Simulation summary

Crystal  Symmetry  Theory  Shear modulus (Hill average) [GPa]  Young's modulus (Hill average) [GPa]  Elastic constant C11 [GPa]  Elastic constant C12 [GPa]  Elastic constant C13 [GPa]  Elastic constant C33 [GPa]
Zr2SiN4  I-42d, #122  PET-MAD-S 1.6 (machine-learned potential)  84.30  219.0  270.4  155.0  113.3  327.8